We ran DFT-HSE06 on Zr3RuLiZn in I4/mmm and found that its calculated E_gap is 0.00 eV. We ran DFT-PBEsol on Ga replacing Fe in Mn3FeAl4 in P4/mmm (1-in-4 replacement) and found that its average DOS within approximately ±0.4 eV of the Fermi level is 0.685 states/eV per atom, its spin polarisation of the electronic states near the Fermi level is -33.46 %, its total magnetization of the cell is 27.62 Bohr magnetons and its highest spin moment of any atom is 2.314 Bohr magnetons. We ran r2SCAN-L on Ag replacing Hg in ordered Cd0.5Hg0.5Se0.25Te0.75 in P-4m2 (1-in-8 replacement) (remark: doubtful: it includes the strain energy of another functional's geometry) and found that its substitution energy is 0.40 eV. We ran DFT-r2SCAN on a two-dimensional structure of WReSe2S2 (remark: doubtful: the cell and its end members may not have kept one structure) and found that its alloy formation energy referenced to the corresponding WReS4 and WReSe4 sheets is -1.201 meV atom⁻¹.